First-principles data

Within rev-vdW-DF2, the reaction Rh(C2H4)2(acac)* → Rh(C2H4)2* + acac* on Rh(111) precovered with 10.2 Si per nm² (1.57 nm² cell, acac: acetylacetonate) (remark: the saddle has no imaginary mode on a rigid slab; the surface itself rearranges) is found to have a Rh-O bond length in the transition state (breaking bond) of 3.10 Å, a Q$_{ads}$^TS (Bader, net) of -2.37 e and a zero-point energy correction to the forward activation energy of -0.01 eV.